DFT results

GaTlF$_6$ [R$\bar{3}$, rhombohedral]
functional: r2SCAN+rVV10
calculated largest gap near E$_F$: 3.612 eV
calculated energy gap between occupied and unoccupied states: 3.612 eV

YFBr$_2$, neutral yttrium vacancy in a sheet, supercell size: 36 atoms
functional: DFT-HSE06
calculated largest gap near E$_F$: 2.047 eV
calculated energy gap between occupied and unoccupied states: 0.371 eV
total spin moment m$_s$ of the cell: 1 μ_B
maximum local spin moment: 0.192 μ_B

HfZnN$_2$ [P3m1, trigonal]
functional: optB86b-vdW
calculated largest gap near E$_F$: 2.277 eV
calculated energy gap between occupied and unoccupied states: 2.277 eV

SrTe$_3$ [P$\bar{4}$2$_1$m, tetragonal], substitutional bismuth on the tellurium site (4-fold site), site fraction 1/24
functional: OFR2
calculated largest gap near E$_F$: 0.369 eV
calculated energy gap between occupied and unoccupied states: 0.000 eV